First-principles data

Within DFT-HSE06, Cr on Ga's site in Ga4GeSb2Te in I-42m is found to have a (0/-) acceptor level above the valence band of 0.39 eV and a (0/-) acceptor level below the conduction band of 0.52 eV.
Sulfur-site nitrogen (NS) in alpha-YSF was studied in DFT-HSE06, where its (2+/+) double donor level above the valence band equals 0.66 eV, its (2+/+) double donor level below the conduction band equals 1.62 eV, its (+/-) transition level above the valence band equals 0.97 eV and its (+/-) transition level below the conduction band equals 1.32 eV.
Selenium-site nitrogen (NSe) in Ge₂SeS in Pmc2₁ was studied in DFT-HSE06 (remark: further charges may be stable), where its (0/-) acceptor level above the valence band equals 0.18 eV and its (0/-) acceptor level below the conduction band equals 1.38 eV.
Germanium-site antimony (SbGe) in cubic pyrochlore Y₂Ge₂O₇ was studied in DD-RSH-CAM, where its (+/-) transition level above the valence band equals 5.81 eV and its (+/-) transition level below the conduction band equals 0.75 eV.
An antimony self-interstitial (Sbᵢ) in ZnSnSb₂ in I-42d was studied in DFT-HSE06, where its (+/0) donor level above the valence band equals 0.08 eV, its (+/0) donor level below the conduction band equals 0.50 eV, its (0/-) acceptor level above the valence band equals 0.56 eV and its (0/-) acceptor level below the conduction band equals 0.02 eV.
Within r2SCAN with HSE06 band edges, interstitial N in Zn3WN4 in Pmn21 (remark: further charges may be stable) is found to have a (3+/2+) triple donor level above the valence band of 0.34 eV.
Within PBE0, Ca on La's site next to a vacancy of O in rhombohedral LaAlO3 in R-3c (remark: a level of Ca_La–v_O may be missing) is found to have a (2+/+) double donor level above the valence band of 0.40 eV, a (+/0) donor level above the valence band of 4.19 eV and a (0/-) acceptor level above the valence band of 4.53 eV.
An aluminum self-interstitial (Alᵢ) in GaAlN₂ in P3m1 was studied in r2SCAN with HSE06 band edges (remark: further charges may be stable), where its (3+/+) transition level above the valence band equals 2.46 eV and its (3+/+) transition level below the conduction band equals 1.76 eV.
Within DD-RSH-CAM, indium-site manganese (MnIn) in AgIn₂AsS₂ in I-4m2 is found to have a (0/-) acceptor level above the valence band of 0.22 eV and a (0/-) acceptor level below the conduction band of 0.78 eV.
Within r2SCAN with HSE06 band edges, interstitial Sc in ScVO2(SeO3)2 in P21/c (remark: further charges may be stable) is found to have a (3+/2+) triple donor level above the valence band of 1.95 eV, a (3+/2+) triple donor level below the conduction band of 2.01 eV, a (2+/+) double donor level above the valence band of 2.17 eV and a (2+/+) double donor level below the conduction band of 1.79 eV.
An indium vacancy (VIn) in Ag₂InGaS₄ in I-4 was studied in DFT-HSE06, where its (-/3-) transition level above the valence band equals 1.44 eV and its (-/3-) transition level below the conduction band equals 0.39 eV.
Within r2SCAN+rVV10 with HSE06 band edges, oxygen-site chlorine (ClO) in C₃H₃InO₆ in P6₃ (Wyckoff position 6c at (0.02, 0.58, 0.76)) (remark: further charges may be stable) is found to have a (+/-) transition level above the valence band of 3.78 eV and a (+/-) transition level below the conduction band of 3.02 eV.